First-principles data

## Ag1 Cl6 Fr2 In1 [Fm$\bar{3}$m], Zn on the In site (ZnIn), 1 in 4
r²SCAN results
remark: doubtful
net spin moment of the cell: 0.250 μB
largest spin moment on one atom: 0.033 μB

## Gd1 O4 Ta1 [P2/c], La on the Gd site (LaGd), 1 in 4
r²SCAN results
net spin moment of the cell: 21 μB
largest spin moment on one atom: 6.752 μB

## Mn1 Se4 Y2 [I4$_1$/amd], I on the Se site (ISe), 1 in 16
r²SCAN results
remark: doubtful: the moment doesn't fit the electron count, so bands are partly filled on this k-mesh
net spin moment of the cell: 19.88 μB
largest spin moment on one atom: 4.496 μB

## beta-KP$_2$SbSe$_6$, neutral missing P atom (VP) (site 2 of 2), 40-atom cell
GGA-PBEsol results
net spin moment of the cell: 1 μB
largest spin moment on one atom: 0.344 μB

## SnB2TiO6 [R-3], V substituting for Ti, 1 in 4
GGA-PBEsol results
net spin moment of the cell: 1 μB
largest spin moment on one atom: 0.858 μB

## Ga2 S3 [I4$_1$md], Co on the Ga site (CoGa), 1 in 16
r2SCAN+rVV10 results
net spin moment of the cell: 4 μB
largest spin moment on one atom: 2.577 μB

## Na3AuO2 [P42/mnm], Mg substituting for Au, 1 in 8
r²SCAN results
net spin moment of the cell: 1 μB
largest spin moment on one atom: 0.035 μB

## MgV2O5 [Cmcm], W substituting for V, 1 in 12
LDA+U results
remark: doubtful: the moment doesn't fit the electron count, so bands are partly filled on this k-mesh
net spin moment of the cell: 11.87 μB
largest spin moment on one atom: 1.132 μB

## Ba2BiTaO6 [R-3], Li substituting for Ta, 1 in 4
GGA-PBEsol results
remark: doubtful
net spin moment of the cell: 0.123 μB
largest spin moment on one atom: 0.012 μB

## double perovskite Sr$_2$AlTaO$_6$, In on the Sr site (InSr), 12.5% In
LDA results
net spin moment of the cell: 0.981 μB
largest spin moment on one atom: 0.442 μB

## Ca3 N1 Sb1 [P6$_3$/mmc], Si on the Sb site (SiSb), 1 in 6
GGA-PBEsol results
remark: doubtful
net spin moment of the cell: 0.099 μB
largest spin moment on one atom: 0.011 μB

## Br2 I2 Zr1 [P$\bar{1}$], neutral Cu interstitial defect ($\mathrm{Cu_{i}}$), 30-atom cell
vdW-DF2 results
net spin moment of the cell: 0.999 μB
largest spin moment on one atom: 0.296 μB

## ordered Mg$_{0.4}$Zn$_{0.6}$S [Imm2], F on the S site (FS) (next to 3 Mg and 1 Zn), 1 in 15
r²SCAN results
net spin moment of the cell: 1 μB
largest spin moment on one atom: 0.160 μB

## Ni3In [Pm-3m], Si substituting for Ni, 1 in 24
optPBE-vdW results
remark: doubtful
net spin moment of the cell: 0.014 μB

## Ba1 Fe1 La2 S5 [I4/mcm], neutral missing La atom (VLa), 36-atom cell
r²SCAN results
net spin moment of the cell: 19 μB
largest spin moment on one atom: 3.563 μB

## Al1 F4 Tl1 [C2/c], neutral missing F atom (VF) (2-fold site), 24-atom cell
GGA-PBEsol results
net spin moment of the cell: 0.959 μB
largest spin moment on one atom: 0.032 μB